When Ta3Te2 in I4/mmm is calculated with vdW-DF3-opt2, the magnetization M is 0.00 μB per atom.
We ran r²SCAN on Fe4Co in I4/m and found that its magnetization M is 2.49 μB per atom.
When Li2HgSiSe4 in Pmn21 is calculated with r²SCAN+rVV10, the magnetization M is 0.00 μB per atom.
When Sr3Rh2Sb3 in Cmcm is calculated with r²SCAN+rVV10, the magnetization M is 0.00 μB per atom.
When ZrMoN2 in R-3m is calculated with r²SCAN, the magnetization M is 0.00 μB per atom.
We ran r²SCAN on GdHfGe in P4/nmm and found that its magnetization M is 0.16 μB per atom.
When YFeSi in P4/nmm is calculated with r²SCAN+rVV10, the magnetization M is 0.99 μB per atom.
When calcium carbide-III in C2/m is calculated with r²SCAN+rVV10, the magnetization M is 0.00 μB per atom.